DFT results

| crystal | space group | system | method | remark | result |
|---|---|---|---|---|---|
| gas-phase reaction NiCl2(tmeda) → NiCl(tmeda) + Cl | - | tmeda: tetramethylethylenediamine | PBE0-D3(BJ) | - | bond dissociation enthalpy at 298 K 360.4 kJ/mol; reaction entropy at 298 K and 1 bar 144 J/(mol K) |
| 6.25 cat.% Al + 6.25 cat.% Gd co-doped tetragonal Hf0.5Zr0.5O2 (P42/nmc) with compensating O vacancies on 3.12% of O sites | - | fully relaxed, single Hf14Zr14Al2Gd2O62 SQS | DFT (LDA) | not checked against measurements; the tetragonal cell is distorted, and is tetragonal only on average | mean optical permittivity 5.13 |
| Q³ α-cristobalite SiO2(101) surface (4.9 SiOH nm⁻²) | - | band of the rock of CH3 bonded to N (mixed with the antisymmetric deformation of CH3 bonded to N; N-C stretch of CH3 bonded to N; the highest in wavenumber of 3 such; one mode per cell) at the reacting site after the step O-Hf(C5H5)(NMe2)2* → O-HfH(C5H5)(NMe2)* + MeN=CH2 (earlier: HfCp(NMe2)3 binds at O-H and loses NMe2 as HNMe2), 1.6 nm² surface cell | r2SCAN+rVV10 | not checked against measurements; the product may have lower forms | infrared intensity (per cell, field normal to the surface) 7.1 km/mol |
| wurtzite ZnO | P63mc | Ag on Zn's site, charge +1, spin 1, about Cs symmetry | PBEsol on HSE06 geometries | - | net spin on all the Ag atoms 0.49 electrons; net spin on all the O atoms 1.30 electrons; net spin on all the Zn atoms 0.20 electrons |
| gaseous RhI | - | name: rhodium monoiodide | CCSD(T)//ωB97X-D3(BJ) | not checked against measurements; spin-contaminated | adiabatic electron affinity 1.67 eV |
| ZrN | Fm-3m | Pt impurity, Δμi ≤ 0 and vacancy E_f ≥ 0 as the only bounds on the rich limits, no limits from other compounds | DFT-r2SCAN | this method missed its lab check | equilibrium activation energy of diffusion by N vacancies, from its most stable site (Zr-rich) 3.39 eV; equilibrium activation energy of diffusion by N vacancies, from its most stable site (N-rich) 7.43 eV |
| pristine Ru(0001) | - | reaction [C5H14NSi]* + Hf(NEtMe)4 → NEtMe* + [C5H14NSi]Hf(NEtMe)3* (Hf(NEtMe)4 = tetrakis(ethylmethylamido)hafnium) at a full inhibitor layer of (dimethylamino)trimethylsilane (bound by SiMe3(NMe2) → SiC5H14N* + ½ H2; 1.9 per nm²), surface cell area 1.57 nm² | r2SCAN+rVV10 | not checked against measurements | reaction energy (from the separated reactants to the adsorbed products) 0.14 eV |
| Cp–SiCl3 bond cleavage in adsorbed cyclo[CH(SiCl3)CHCHCHCH] on Si-terminated tetragonal MoSi2(112) (both fragments adsorbed) | - | - | harmonic transition-state theory on rev-vdW-DF2 | this method missed its lab check on barriers; the saddle is mainly another motion than the bond's breaking | log10 of the forward rate constant in s⁻¹ (200 °C) -3.7; log10 of the forward rate constant in s⁻¹ (300 °C) -0.7; log10 of the forward rate constant in s⁻¹ (400 °C) 1.5; log10 of the reaction probability per collision from the gas (300 °C) -3.6 |
| alpha-Al2O3 | R-3c | S on the O site (SO), N↑ − N↓ equivalent to 0 μB at q = +4 and 1 μB at q = +3 | HISS + one-dimensional multiphonon theory with HSE06 coupling | it has rearranged away from the named sites; one charge is never the lowest (negative U); an unsure charge correction; the carrier changes its orbital on the way; from an extrapolated curve; other routes probably dominate; such values missed their lab check badly, and real capture can be far faster | direct multiphonon capture cross-section at 300 K (electron capture at charge +4) 3.6e-21 cm² |
| gas-phase dissociative ionization e⁻ + Ge(SiMe3)Cl3 → Ge(SiMe3)Cl2 + Cl⁺ + 2 e⁻ | - | - | r2SCAN-D4//ωB97X-D3(BJ) | not checked against measurements | thermochemical threshold energy at 0 K 16.87 eV |
| adsorbed Ir cluster of size n = 6 on Mo(110) | - | lowest-energy flat-lying configuration | r2SCAN+rVV10 | - | shortest Ir-Ir distance within the cluster 2.73 Å; shortest distance to a surface Mo atom 2.43 Å; net Bader charge on the cluster -4.47 e; net Hirshfeld spin moment on the cluster 0.0 μB; adhesion energy against the free cluster frozen in this shape (positive if bound) 34.09 eV |
| EtSH adsorbed on bare hexagonal La2O3(0001) | - | coverage 0.83 per nm², reacted: split into C2H5S (on La) and H (on O), 1 S-H bond opened | ωB97M-V//r2SCAN+rVV10 | not checked against measurements; other products may be lower | reactive adsorption energy from the gas (negative if exothermic) -1.30 eV |
| gas-phase reaction TaFCl4 → TaCl4 + F | - | - | PBE0-D3(BJ) | - | bond dissociation enthalpy at 298 K 504.3 kJ/mol; reaction entropy at 298 K and 1 bar 145 J/(mol K) |
| hydroxylated m-ZrO2(-111) slab carrying 4.5 bridging OH per nm² | - | tetrakis(dimethylamido)zirconium adsorbed, surface cell area 1.33 nm², p = 10 Pa | transition-state theory on ωB97M-V//r2SCAN+rVV10 | not checked against measurements; includes a rearrangement of the surface | log10 of the equilibrium fractional coverage by the intact molecule, ignoring reactions (250 °C) 0.0 |
| saddle point of the gas-phase WF6 + HOSiH2OSiH2OH → W(OSiH2OSiH2OH)F5 + HF reaction | - | singlet path; second reactant: a molecular model of a pair of neighbouring silanols; surface modeled: silica | ωB97X-D3(BJ) | - | magnitude of the imaginary frequency 361 cm-1; total Hirshfeld charge on the first reactant's atoms -0.02 e |
| single copper adatom on copper (111) with palladium on a quarter of the top-layer lattice sites | - | - | RPBE | not checked against measurements; the added element's arrangement is assumed | hopping diffusion barrier in the easiest direction 0.110 eV |
| amorphous InGaZnO4 (cooled at 3 K/ps) | - | In atom (neighbours O at 2.05, 2.07, 2.13, 2.30, 2.39 and 2.51 Å; nearest metal Zn at 2.94 Å; 2.57 Å from the defect) at an O vacancy (charge +2; the missing O was bonded to 3 In; nearest metals In at 2.3 Å, In at 2.6 Å, In at 2.7 Å, Ga at 2.8 Å and Ga at 3.1 Å) | r2SCAN ΔSCF | not checked against measurements; a learned potential made the glass; without the cell's charged background, about 0.2 eV higher per unit of positive charge | core-level In 3d binding-energy shift (relative to its element's mean in the defect-free film) 0.63 eV |
| one Cu atom filling a single Si vacancy in the top atomic layer of the Si-terminated (10-12) facet of NbSi2 | - | - | rev-vdW-DF2 | metastable, as the impurity lies lower away from the site | height of Cu above the clean surface's top atoms 0.07 Å; displacement of Cu from the lattice site 0.15 Å; distance from Cu to the nearest Si 2.55 Å; distance from Cu to the nearest Nb 2.64 Å; Bader charge of Cu -0.31 e; largest displacement of a host atom 0.09 Å |
| am-HfO2 with a surface OH concentration of 6.7 per nm² | - | C atom (bonded to 3 H and Si; one of 3 alike) of intact adsorbed SiMe3(OEt), 0.84 nm⁻² coverage | PBEsol ΔSCF on r2SCAN+rVV10 geometries | not checked against measurements; one small patch, and a learned potential made the glass | core-level C 1s binding-energy shift (relative to C bonded to 3 H and Si in gaseous SiMe3(OEt)) -1.05 eV |
| aqueous Nb-O scission with the HF/H3O⁺ pair as the etchant (NbO(OH)2-ONbO(OH)2 cluster for Nb2O5) | - | via initial addition of the incoming ligand to the metal, 1 M etchant as a preformed complex, 3 added explicit waters | PBE0-D3(BJ)/SMD//B3LYP-D4 | this method missed its lab check; the change with temperature is unreliable; the metal has fewer neighbors than in many solids, so may react far more easily than its film; the metal may hold too few waters; ωB97M-V's barriers on metals are below measured ones; forms with a further bridge, which can be much lower, were left out | log10 of the Eyring rate per bond in s⁻¹ (80 °C, 1 mol/L of preassociated etchant) 8.6 |
| reaction AlH2(OH)(g) → AlH2(g) + OH(g) | - | - | PBE0-D3(BJ)//ωB97X-D3(BJ) | not checked against measurements | bond dissociation energy at 0 K 5.29 eV |
| aqueous ligand substitution [B(OH)3] + HF → [BF(OH)2] + H2O | - | - | LC-ωPBE-D3(BJ)/SMD//B3LYP-D4 with no outer waters | not checked against measurements, and ωB97M-V/SMD's mean absolute error on binding constants is 8.1 log units | log10 of the equilibrium constant at 25 °C 2.3 |
| Al5Mo | R-3c | Al self-interstitial (Al_{i}) | DFT-r2SCAN | not checked against measurements; a lower path may exist | migration volume (along c) 3.5 Å³; Vineyard attempt frequency (along c) 1.7 THz; magnitude of the saddle's imaginary frequency (along c) 2.2 THz |
| amorphous InGaZnO_x (In/Ga/Zn molar ratio 3/1/2) | - | Zn atom (bonded to 4 O at 1.89 to 2.11 Å), defect-free, melt-quenched sample 4 | r2SCAN with semicore states | such values missed their lab check; a learned potential made the glass | quadrupole coupling C_Q of ⁶⁷Zn 30.3 MHz |
| hydroxylated bixbyite In2O3(111) surface with a bridging OH density of 3.4 nm⁻² | - | reaction O-H* + Sn(iPr)(NMe2)3 → O-Sn(iPr)(NMe2)2* + HNMe2 (first ligand exchange), 1.78 nm² supercell | r2SCAN+rVV10 | - | H-N distance at the transition state (a bond that the reaction forms) 1.26 Å; Sn-O distance at the transition state (a bond that the reaction forms) 2.23 Å; O-H distance at the transition state (a bond that the reaction breaks) 1.22 Å; Sn-N distance at the transition state (a bond that the reaction breaks) 2.16 Å; lower bound on the transition state's imaginary frequency 478 cm-1 |
| amorphous Si2N2O with 1.7 NH2, 3.4 OH and 3.4 NH per nm² | - | reaction O-H* + Si3H8 → O-SiH2(SiH3)* + SiH4, 1.18 nm² cell | HSE06-D3(BJ)//r2SCAN+rVV10 | not checked against measurements; its edge-sharing tetrahedra may be unusually reactive; one patch of a glass that a learned potential made; the slab has a lower form | reaction energy (from the separated reactants to the adsorbed products) -1.26 eV; reaction energy (from the separated reactants to the separated products) -1.18 eV; desorption energy of the gaseous product 0.08 eV |
| dissociation of adsorbed Rh(CH3C(O)CHC(CH2)O)(CO)2 into adsorbed Rh(CO)2 and adsorbed CH3C(O)CHC(CH2)O on Rh(211) | - | - | rev-vdW-DF2 | this method missed its lab check; an earlier saddle may be higher | activation barrier from the adsorbed reactant 0.62 eV |
| Al(CH2CHCH2)(CH3)2* fragmentation step giving Al(CH3)2* + CH2CHCH2* on an IrAl(110) slab with an Al/Ir mixed termination | - | - | r2SCAN+rVV10//rev-vdW-DF2 | the same calculation in rev-vdW-DF2 missed its lab check | activation barrier from the adsorbed reactant 0.40 eV; energy of the transition state relative to the gas-phase reactant -2.83 eV |
| single gas-phase pair of neutral Mo and Ta atoms | - | energies in the center-of-mass system, collision at zero impact parameter, lowest state found | scalar-relativistic Hartree-Fock | not checked against measurements | distance of closest approach (at 300 eV) 0.937 Å; distance of closest approach (at 1000 eV) 0.707 Å; distance of closest approach (at 3000 eV) 0.521 Å |
| gaseous YS | - | name: yttrium monosulfide | CCSD(T)//ωB97X-D3(BJ) | not checked against measurements | vertical ionization energy 6.34 eV; adiabatic ionization energy 6.36 eV; vertical electron affinity 1.67 eV; adiabatic electron affinity 1.75 eV; anion vertical detachment energy 1.76 eV |
| reactant complex of the gas-phase ligand exchange Ni(tmeda)Cl2 + AlH(CH3)2 → NiH(tmeda)Cl + Al(CH3)2Cl | - | triplet; tmeda: tetramethylethylenediamine | ωB97X-D3(BJ) | - | entropy at 298 K and 1 bar relative to the separated reactants -182.0 J/(mol K); total Hirshfeld charge on the first reactant's atoms 0.32 e; net spin population on the first reactant's atoms 2.00 |
| aqueous Si-N scission with the HF/H3O⁺ pair as the etchant (Si(CH3)(OH)2-NHSiH3 cluster for SiCN) | - | 1 M pre-complexed etchant, +3 explicit H2O, associative route | ωB97M-V/C-PCM//B3LYP-D4 | this method missed its lab check; the change with temperature is unreliable; ωB97M-V's Si-N barriers are far below those from measured etch rates | log10 of the Eyring rate per bond in s⁻¹ (80 °C, 1 mol/L of preassociated etchant) 9.0 |